First-principles data

crystal  space group  functional  remark  E_form [eV/atom]
Au₃Ga₃S₃Te₂Se  Cm, #8  vdW-DF3-opt2  doubtful: it includes the strain energy of another functional's geometry  -0.18
Hf3VMoC5  Cm  PBEsol  -  -0.64